Simulation summary

4H-SiC, complex of O replacing C and Mg replacing Si, 4H polytype, charge -1, spin 1/2, on the hexagonal site of C and the quasi-cubic site of Si, about Cs symmetry, nucleus: C with 4 Si at 1.88 to 1.90 Å, 3.57 Å from the atom with the most spin by DFT-HSE06 => isotropic ¹³C hyperfine coupling constant 14.6 MHz, anisotropic ¹³C HFC A_aniso (A∥ = A_iso + 2A_aniso) 0.26 MHz, net spin within the atom's Voronoi cell 0.003 electrons, s-orbital spin population in the atom's PAW sphere 0.002 electrons
diamond (C), Zr on a lattice site, charge -1, spin 1/2, about D2d symmetry, nucleus: C with 3 C at 1.48 to 1.49 Å and 1 Zr at 1.93 Å, 1.93 Å from the atom with the most spin, mean of 4 alike by r²SCAN on HSE06 geometries (remark: in a test radical the isotropic part was over 25% off the all-electron value) => isotropic ¹³C hyperfine coupling constant -7.47 MHz, anisotropic ¹³C HFC A_aniso (A∥ = A_iso + 2A_aniso) -0.54 MHz